DFT results

When Co4Sc3LaGe2Si2 (space group I4mm, #107) is calculated with r²SCAN, the transverse speed of sound in a polycrystal is 2.764 km/s and the elastic Debye temperature is 356.2 K.
When Ac2KCsCl8 (space group Imma, #74) is calculated with PET-MAD-S 1.6 (machine-learned potential), the transverse speed of sound in a polycrystal is 1.535 km/s and the elastic Debye temperature is 160.4 K.
When Ti6CoRu7Al2 (space group C2) is calculated with PET-OMat-S (machine-learned potential), the transverse speed of sound in a polycrystal is 3.549 km/s and the elastic Debye temperature is 486.4 K.
When Bi2Sb2AsP3 (space group Cm) is calculated with MACE-MPA-0 (machine-learned potential), the transverse speed of sound in a polycrystal is 1.501 km/s and the elastic Debye temperature is 168.4 K.
When Ti4PdPt3 (space group Fmm2) is calculated with EAM (force field), the transverse speed of sound in a polycrystal is 1.783 km/s and the elastic Debye temperature is 236.9 K.
When AlZr2Hf4As2 (space group Amm2, #38) is calculated with PET-OMat-S (machine-learned potential), the transverse speed of sound in a polycrystal is 2.328 km/s and the elastic Debye temperature is 285.7 K.
When AuCu3ScCa3 (space group I4/mmm, #139) is calculated with SevenNet-0 (machine-learned potential), the transverse speed of sound in a polycrystal is 1.909 km/s and the elastic Debye temperature is 229.4 K.
We ran PET-OMat-S (machine-learned potential) on Nb8Sn3AuC4 (space group Imm2) and found that its transverse speed of sound in a polycrystal is 3.053 km/s and its elastic Debye temperature is 403.1 K.
When Sn2Cd2Rb3CsTe8 (space group P222, #16) is calculated with PET-MAD-S 1.6+D3(BJ) (machine-learned potential), the transverse speed of sound in a polycrystal is 1.521 km/s and the elastic Debye temperature is 151.3 K.
When Fr3CsH4O4 (space group P1) is calculated with GGA-PBEsol, the transverse speed of sound in a polycrystal is 1.296 km/s and the elastic Debye temperature is 163.0 K.
When Sc2Rh4ZnAgB (space group I4mm) is calculated with r²SCAN, the transverse speed of sound in a polycrystal is 2.484 km/s and the elastic Debye temperature is 341.1 K.
We ran PET-OMat-S (machine-learned potential) on Ti6SnGePt (space group P-6, #174) and found that its transverse speed of sound in a polycrystal is 2.632 km/s and its elastic Debye temperature is 338.3 K.
When TiMo3W2PtAl (space group Pm) is calculated with MACE-MPA-0 (machine-learned potential), the transverse speed of sound in a polycrystal is 2.917 km/s and the elastic Debye temperature is 388.6 K.
When Sn4Rh5Ir3 (space group Pm, #6) is calculated with PET-MAD-S 1.6 (machine-learned potential), the transverse speed of sound in a polycrystal is 2.005 km/s and the elastic Debye temperature is 267.7 K.
We ran PET-OMAD-S (machine-learned potential) on IrMo2VZr2 (space group Cmcm, #63) and found that its transverse speed of sound in a polycrystal is 2.394 km/s and its elastic Debye temperature is 313.0 K.
When Sn2CdZnSb4 (space group I-4, #82) is calculated with PET-MAD-S 1.6 (machine-learned potential), the transverse speed of sound in a polycrystal is 1.912 km/s and the elastic Debye temperature is 197.7 K.
We ran PET-MAD-S 1.6 (machine-learned potential) on Ca5Ba4Se3Te6 (space group C2, #5) and found that its transverse speed of sound in a polycrystal is 2.179 km/s and its elastic Debye temperature is 220.3 K.
When Al8Pd6PtAgSr4 (space group I-42m, #121) is calculated with PET-OMat-S (machine-learned potential), the transverse speed of sound in a polycrystal is 1.769 km/s and the elastic Debye temperature is 216.7 K.
We ran MACE-MPA-0 (machine-learned potential) on Mg5LaBaSi3 (space group Imm2, #44) and found that its transverse speed of sound in a polycrystal is 3.110 km/s and its elastic Debye temperature is 354.4 K.
When Co4ZrP2 (space group P4_2/mnm, #136) is calculated with GGA-PBEsol, the transverse speed of sound in a polycrystal is 3.811 km/s and the elastic Debye temperature is 559.7 K.
When CdZn3Mg2Se4Te2 (space group Cm, #8) is calculated with MACE-MPA-0 (machine-learned potential), the transverse speed of sound in a polycrystal is 1.974 km/s and the elastic Debye temperature is 217.0 K.
We ran GGA-PBEsol on Y2IrNi (space group Amm2) and found that its transverse speed of sound in a polycrystal is 1.964 km/s and its elastic Debye temperature is 241.4 K.
We ran PET-OMat-S (machine-learned potential) on Zn4Ca4As3PH4 (space group Cm, #8) and found that its transverse speed of sound in a polycrystal is 3.097 km/s and its elastic Debye temperature is 390.0 K.
When NbK3O2S2 (space group Fmm2, #42) is calculated with GGA-PBEsol, the transverse speed of sound in a polycrystal is 1.917 km/s and the elastic Debye temperature is 213.0 K.
When Sc6As2PSb2Bi (space group C2/m, #12) is calculated with PET-MAD-S 1.6 (machine-learned potential), the transverse speed of sound in a polycrystal is 3.032 km/s and the elastic Debye temperature is 352.9 K.
We ran MACE-MPA-0 (machine-learned potential) on ordered Ta0.25Nb0.75Ni3 (space group Immm, #71) and found that its transverse speed of sound in a polycrystal is 3.280 km/s and its elastic Debye temperature is 469.5 K.
When HgRh2Pd2La (space group Imm2, #44) is calculated with MACE-MPA-0 (machine-learned potential), the transverse speed of sound in a polycrystal is 1.747 km/s and the elastic Debye temperature is 220.0 K.
When NbTa3N5 (space group Cm, #8) is calculated with PET-MAD-S 1.6 (machine-learned potential), the transverse speed of sound in a polycrystal is 3.316 km/s and the elastic Debye temperature is 491.8 K.
We ran PET-OMat-S (machine-learned potential) on In4SiGeS10 (space group P1, #1) and found that its transverse speed of sound in a polycrystal is 1.875 km/s and its elastic Debye temperature is 200.7 K.
We ran PET-OMAD-S+D3(BJ) (machine-learned potential) on Na3Ba2CaSb2Bi (space group Amm2, #38) and found that its transverse speed of sound in a polycrystal is 2.090 km/s and its elastic Debye temperature is 220.4 K.
When Sn2HgZnCu4Se4Te4 (space group Amm2, #38) is calculated with MACE-MPA-0 (machine-learned potential), the transverse speed of sound in a polycrystal is 1.648 km/s and the elastic Debye temperature is 182.3 K.
When Co8Ru4W2NbTa (space group I4mm, #107) is calculated with SevenNet-0 (machine-learned potential), the transverse speed of sound in a polycrystal is 2.228 km/s and the elastic Debye temperature is 319.5 K.